Calculated properties

| compound | system | method | remark | log10 of the vacancy hop rate (s⁻¹), lowest-barrier hop, charge state 0, 100 °C | log10 of the vacancy hop rate (s⁻¹), lowest-barrier hop, charge state 0, 250 °C | log10 of the vacancy hop rate (s⁻¹), lowest-barrier hop, charge state 0, 400 °C |
|---|---|---|---|---|---|---|
| missing oxygen atom in amorphous In-Ga-Zn oxide with In, Ga and Zn in the atomic ratio 4:1:1 | mean over sites | DD-PBE0 + transition-state theory with r²SCAN prefactors | a learned potential made the glass; not checked against measurements; only 8 of 28 sites gave a value; in r2SCAN it would probably ionise first at most sites; a larger cell would probably lower r2SCAN's barrier at most sites | -5.5 | 0.0 | 3.0 |